| crystal | space group | case | functional | remark | result |
|---|---|---|---|---|---|
| LuO2 | C2/m | - | DFT-PBEsol | without LO-TO splitting | highest zone-center phonon 895 cm-1 |
| monoclinic Mg2VTaN4 | #10 | fixed Mg2TiTaN4 cell | MS-PBEl | - | magnetic moment 0.23 μB/atom |